Calculated properties

compound	symmetry	functional	remark	result
BiCoO3	Cc	r²SCAN+U	-	magnetisation μ0M 0.00 T; energy of the lowest non-ferromagnetic order relative to the ferromagnetic state -86 meV per magnetic atom
triclinic Cu3SF	P1	r²SCAN+rVV10	-	magnetisation μ0M 0.01 T; abs(P(EF)) 4 %; energy of the lowest non-ferromagnetic order relative to the ferromagnetic state -9 meV per magnetic atom
monoclinic Sn2VO3(BO3)	P21/c	r²SCAN+rVV10	-	magnetisation μ0M 0.00 T; energy of the lowest non-ferromagnetic order relative to the ferromagnetic state -6 meV per magnetic atom
Sr3Co2O5Br2	Cmce	r²SCAN+U+rVV10	-	magnetisation μ0M 0.00 T; energy of the lowest non-ferromagnetic order relative to the ferromagnetic state -291 meV per magnetic atom
BaCo2RuO5	Cm	r²SCAN+U	the magnetic order is undecided	magnetisation μ0M 0.13 T; abs(P(EF)) 100 %
triclinic Li4NbO5	P-1	r2SCAN	-	magnetisation μ0M 0.00 T; energy of the lowest non-ferromagnetic order relative to the ferromagnetic state -1 meV per magnetic atom
cubic Ba2NbMoO6	Fm-3m	r²SCAN+U	-	magnetisation μ0M 0.00 T; energy of the lowest non-ferromagnetic order relative to the ferromagnetic state -71.7 meV per magnetic atom
monoclinic YZrIrO6	P21/c	r2SCAN	-	magnetisation μ0M 0.00 T; energy of the lowest non-ferromagnetic order relative to the ferromagnetic state -42 meV per magnetic atom